HSE06 hybrid DFT run on CdPtSn2O6 [Cmmm], at 1.5 GPa (remark: doubtful) finished: calculated band-gap energy = 0.27 eV
GGA-PBEsol run on MoRu2Ni [P-6m2], at 3 GPa finished: calculated band-gap energy = 0.00 eV
RS-DDH run on MgCd2SeSTe [Cm], +3% (001) biaxial strain finished: calculated band-gap energy = 2.15 eV
HSE06+D3 run on SiAsS [P-1], uniaxial strain ∥ [100]: +2.4%, transverse dimensions constant finished: calculated band-gap energy = 1.88 eV
r²SCAN+D4 run on Cd2C [Fm-3m] finished: calculated band-gap energy = 0.00 eV
AM05 run on Ga3NSb2 [I-4m2] finished: calculated band-gap energy = 0.00 eV
DD-r²SCANH run on magnesium aluminum selenide MgAl2Se4 [I-42m] finished: calculated band-gap energy = 3.80 eV
HSE06 hybrid DFT run on Mg4SSe3 [Amm2] finished: calculated band-gap energy = 3.64 eV
HSE12 run on LaPtSbO6 [P312], -1.6% (0001) biaxial strain finished: calculated band-gap energy = 4.79 eV
BEEF-vdW run on Au4Ge4BiSb3 [P3m1] finished: calculated band-gap energy = 0.00 eV
HSE03 run on yttrium silver nickel germanide YAgNiGe2 [I-4m2] finished: calculated band-gap energy = 0.00 eV
HSE06 hybrid DFT run on strontium manganese oxide Sr2MnO4 [I4/mmm], under biaxial strain of +2.4% in the (100) plane, other dimensions fixed (remark: not the ground state) finished: calculated band-gap energy = 0.98 eV